Computed values

crystal & system & theory & remark & surface coverage giving the lowest energy per molecule, out of 2.25 and 4.51 [molecules/nm²] \\
\hline
bare monoclinic ZrO2(-111) & ordered monolayer of the phosphonic acid C11H26NO3P (R-PO(OH)2 → RPO3H* + H*, R = 11-aminoundecyl, H* on a surface anion) & optB88-vdW on rev-vdW-DF2 geometries & this kind of calculation missed its lab check; at one density or more, a proton has passed between the heads, so the equation gives their average form; at one density or more, protons moved, so the layer isn't quite the equation's product & 2.25 \\